{"formula": "β-Ga2O3", "sg": "C2/m", "case": "interstitial C, charge 0, on the O site with 3 Ga at 1.84 to 1.94 Å, atom: Ga with 1 C at 1.97 Å and 5 O at 1.97 to 2.23 Å, 2.0 Å from the defect", "xc": "r²SCAN ΔSCF", "remark": "such values missed their lab check, which had only other elements", "core-level Ga 2p binding-energy shift (relative to the same site in the perfect crystal) [eV]": -0.46, "core-level Ga 2p binding-energy shift (relative to the mean over Ga's sites in the perfect crystal) [eV]": -0.50, "initial-state part of the Ga 2p shift (relative to the same site in the perfect crystal) [eV]": -0.18, "final-state (screening) part of the Ga 2p shift (relative to the same site in the perfect crystal) [eV]": -0.28}